DFT results

C12H12Br4CuN2 in P-1, -0.8% biaxial strain in the (100) plane by r²SCAN+D3(BJ) (remark: doubtful: a missing or small moment may come from starting with too little spin, or none) → DOS within ~0.4 eV of E_F 0.088 states/eV per atom
zircon-type hafnium silicate, +1% biaxial strain in the (001) plane by RS-DDH → calculated VBM–CBM gap 7.94 eV [measured: unstrained HfSiO4 (amorphous): band gap 6.0 eV]
CrMo2SiN2 in No. 99 by LAK (remark: doubtful: it includes the strain energy of another functional's geometry) → formation energy per atom -0.09 eV per atom
B2 IrAl in Pm-3m by MS1 → DOS within ~0.2 eV of E_F 0.282 states/eV per atom
SrLaPSe in No. 160 by LAK → formation energy per atom -2.01 eV per atom
Cu2Al3 in P-3m1, +0.8% uniaxial strain along [1-100] by HSE → DOS within ~0.2 eV of E_F 0.185 states/eV per atom
indium gallium sulfide (InGaS3) in No. 169, at 1.5 GPa by GAM → directionally averaged hole effective mass (harmonic mean) 2.411 m₀
tin molybdenum selenide (SnMoSe4) in No. 8, at 8 GPa by SCAN → DOS within ~0.2 eV of E_F 0.333 states/eV per atom
Zn6CAs2 in P-31m, at 10 GPa by GGA-PBEsol → DOS within ~0.2 eV of E_F 0.173 states/eV per atom
Ti4Mo3 intermetallic in No. 8, at 15 GPa by r²SCAN → lattice constant a 9.773 Å, length of lattice vector b 3.101 Å, c 6.975 Å, ρ 7.628 g/cm3, average distance from each atom to its closest neighbor 2.601 Å, d_min(Mo–first shell) 2.542 Å
Sc2PSe in No. 59, +1.5% biaxial strain in the (001) plane by r²SCAN → mean atomic volume 20.0 Å³ per atom
Ta3Nb intermetallic in No. 63 by HSE (remark: doubtful: it includes the strain energy of another functional's geometry) → formation energy per atom -0.01 eV per atom